DFT results

1. trigonal Bi₂La₃Se (P3̄m1): r2SCAN+rVV10 total magnetic moment per atom 0.00 Bohr magnetons per atom
2. Sc3TiO6 (R-3): r2SCAN+rVV10 (remark: the magnetic order is undecided) total magnetic moment per atom 0.10 Bohr magnetons per atom